First-principles data

G0W0@r²SCAN gives KNb2O4F2 [P3_221, trigonal] (start: r²SCAN) a Z(EF) from r2SCAN-based G0W0 of 0.59, a reduction in band dispersion at EF by G₀W₀ corrections to r²SCAN of 6 % and an occupied band width W_occ (G0W0 starting from r²SCAN) of 0.57 eV.